Calculated properties

When K-phase YSiO2N (space group C2/c) is calculated with DFT (r2SCAN), the per-atom electron population of the occupied N(2p) states is 4.5 and the occupied N 2p band center relative to the valence band maximum is -1.90 eV.

We ran DFT (r2SCAN) on Ba2Ti2Fe2As4O (space group I4/mmm) and found that its per-atom electron population of the occupied Ba(5p) states is 6.0, its DOS-weighted average of E − EF over occupied Ba 5p states is -14.11 eV, its per-atom electron population of the occupied Ti(3d) states is 2.7, its DOS-weighted average of E − EF over occupied Ti 3d states is -2.82 eV, its per-atom electron population of the occupied Fe(3d) states is 6.7 and its DOS-weighted average of E − EF over occupied Fe 3d states is -2.84 eV.

When Ni3Zn2Si (space group Cmmm) is calculated with DFT (r2SCAN), the per-atom electron population of the occupied Ni(3d) states is 9.0, the DOS-weighted average of E − EF over occupied Ni 3d states is -2.23 eV, the per-atom electron population of the occupied Zn(3d) states is 10, the DOS-weighted average of E − EF over occupied Zn 3d states is -7.63 eV, the per-atom electron population of the occupied Si(3p) states is 3.3 and the DOS-weighted average of E − EF over occupied Si 3p states is -5.19 eV.

We ran DFT (r2SCAN) on BiPdSe (space group P3m1) and found that its per-atom electron population of the occupied Se(4p) states is 4.5 and its DOS-weighted average of E − EF over occupied Se 4p states is -3.11 eV.

We ran r2SCAN+rVV10 on Ba2MnTe3 (space group Cmcm) and found that its per-atom electron population of the occupied Ba(5p) states is 6.0, its occupied Ba 5p band center relative to the valence band maximum is -12.79 eV, its per-atom electron population of the occupied Mn(3d) states is 5.4, its occupied Mn 3d band center relative to the valence band maximum is -2.77 eV, its per-atom electron population of the occupied Te(5s) states is 1.9 and its occupied Te 5s band center relative to the valence band maximum is -9.81 eV.

We ran DFT (r2SCAN) on Sr3VN3 (space group P6_3/m) and found that its per-atom electron population of the occupied V(3d) states is 3.5, its occupied V 3d band center relative to the valence band maximum is -2.16 eV, its per-atom electron population of the occupied N(2p) states is 4.5 and its occupied N 2p band center relative to the valence band maximum is -2.48 eV.

When C8H12Cd2O11 (space group P-1) is calculated with r2SCAN+rVV10, the per-atom electron population of the occupied O(2p) states is 4.9 and the occupied O 2p band center relative to the valence band maximum is -3.30 eV.

When Sr3In2GeSi (space group Imm2) is calculated with DFT (r2SCAN), the per-atom electron population of the occupied Ge(4p) states is 3.7, the DOS-weighted average of E − EF over occupied Ge 4p states is -1.88 eV, the per-atom electron population of the occupied Si(3p) states is 3.7 and the DOS-weighted average of E − EF over occupied Si 3p states is -1.93 eV.

We ran DFT (r2SCAN) on Pb2BiF11 (space group Ibam) and found that its per-atom electron population of the occupied Bi(6p) states is 0.9, its occupied Bi 6p band center relative to the valence band maximum is -4.06 eV, its per-atom electron population of the occupied F(2p) states is 5.6 and its occupied F 2p band center relative to the valence band maximum is -2.41 eV.

When CeRhAl4Si2 (space group P4/mmm) is calculated with DFT (r2SCAN), the per-atom electron population of the occupied Al(3p) states is 2.0, the DOS-weighted average of E − EF over occupied Al 3p states is -4.07 eV, the per-atom electron population of the occupied Si(3p) states is 2.9 and the DOS-weighted average of E − EF over occupied Si 3p states is -4.00 eV.

When erbium oxysulfide (Er2O2S) (space group P-3m1) is calculated with DFT (r2SCAN), the per-atom electron population of the occupied Er(5d) states is 1.4, the occupied Er 5d band center relative to the valence band maximum is -3.14 eV, the per-atom electron population of the occupied O(2p) states is 4.9, the occupied O 2p band center relative to the valence band maximum is -2.83 eV, the per-atom electron population of the occupied S(3p) states is 4.8 and the occupied S 3p band center relative to the valence band maximum is -1.63 eV.

When Ti4Ru5Ge (space group P4/mmm) is calculated with DFT (r2SCAN), the per-atom electron population of the occupied Ti(3d) states is 2.7, the DOS-weighted average of E − EF over occupied Ti 3d states is -2.82 eV, the per-atom electron population of the occupied Ru(4d) states is 7.4, the DOS-weighted average of E − EF over occupied Ru 4d states is -3.07 eV, the per-atom electron population of the occupied Ge(4s) states is 1.3 and the DOS-weighted average of E − EF over occupied Ge 4s states is -10.34 eV.